First-principles data

We ran HSE06 hybrid DFT on the rhombohedral MgTi3O6 (11-20) surface in #148 (t_film = 5.2 Å) and found that its valence band maximum below the vacuum level is 4.79 eV.
We ran MVS on the half-Heusler VRuSb (110) surface (t_film = 12.7 Å) and found that its valence band maximum below the vacuum level is 4.47 eV.